First-principles data

We ran LDA on a sheet of Mo2SSe3 (+0.8% biaxial strain in its plane) (remark: doubtful) and found that its ionization energy is 6.00 eV.
We ran MS2 on an isolated sheet of lead bromide (+4.8% biaxial strain in its plane) and found that its ionization energy is 7.09 eV.
When an isolated sheet of ordered CdS<sub>0.5</sub>Se<sub>0.5</sub> is calculated with PBE (remark: doubtful), the ionization energy is 5.09 eV.
When an isolated sheet of indium monoselenide is calculated with r²SCAN, the ionization energy is 6.22 eV.
We ran RPBE+U on an isolated sheet of chromium(III) oxychloride and found that its ionization energy is 7.13 eV.
When an isolated sheet of Sn<sub>3</sub>Se<sub>4</sub>S<sub>2</sub> (-2% uniaxial strain in its plane, at right angles to a shortest lattice vector) is calculated with PBEsol, the ionization energy is 6.05 eV.
When an isolated sheet of zirconium nitride chloride (+0.75% uniaxial strain in its plane, at right angles to a shortest lattice vector) is calculated with PBE0@PBE, the ionization energy is 7.75 eV.
We ran SCAN on a sheet of Mo2S3Se (remark: doubtful) and found that its ionization energy is 6.22 eV.
We ran PBE+D3(BJ) on a sheet of GaAlTe2 (-1.6% biaxial strain in its plane) (remark: doubtful) and found that its ionization energy is 5.22 eV.
When an isolated sheet of PtSSe (on the lattice of SnSSe) is calculated with r²SCAN (remark: doubtful), the ionization energy is 6.56 eV.
When an isolated sheet of SnSSe (+3% biaxial strain in its plane) is calculated with PBEsol, the ionization energy is 6.38 eV.
When an isolated sheet of hafnium disulfide (on the lattice of TiS2) is calculated with r²SCAN, the ionization energy is 6.07 eV.
When an isolated sheet of Bi<sub>2</sub>Se<sub>2</sub>Te is calculated with LDA, the ionization energy is 6.09 eV.
We ran PBEsol on an isolated sheet of GaTeCl and found that its ionization energy is 6.53 eV.
When a sheet of Bi3SbTe6 is calculated with HSE06+D3(BJ), the ionization energy is 5.52 eV.
We ran PBE+D3 on a sheet of BiSbTe3 (-0.75% biaxial strain in its plane) (remark: doubtful: the k-points may have missed a band edge, or a crossing of bands) and found that its ionization energy is 4.37 eV.
We ran PBE on an isolated sheet of ordered PbS<sub>0.5</sub>Se<sub>0.5</sub> (+1% biaxial strain in its plane) (remark: doubtful) and found that its ionization energy is 4.53 eV.
We ran PBE on a sheet of CdF2 (+3.2% uniaxial strain along a shortest lattice vector, other dimensions held) and found that its ionization energy is 8.66 eV.
We ran revPBE on an isolated sheet of Ba<sub>3</sub>ICl<sub>5</sub> (remark: doubtful) and found that its ionization energy is 7.02 eV.
When an isolated sheet of gallium selenide is calculated with r²SCAN, the ionization energy is 6.05 eV.
When an isolated sheet of ordered Sn<sub>0.5</sub>Ge<sub>0.5</sub>Se<sub>1.25</sub>S<sub>0.75</sub> (-2.4% biaxial strain in its plane) is calculated with LDA (remark: doubtful), the ionization energy is 5.93 eV.
We ran PW91 on an isolated sheet of molybdenum diselenide and found that its ionization energy is 5.39 eV.
When a sheet of GeSe is calculated with HSE06, the ionization energy is 4.40 eV.
We ran HSE06 on an isolated sheet of Hg<sub>2</sub>PBr (remark: doubtful) and found that its ionization energy is 4.16 eV.